First-principles data

## TiRu7O16 in Immm
DFT (r2SCAN) results
remark: without LO-TO splitting
highest optical phonon frequency at Γ: 729 cm-1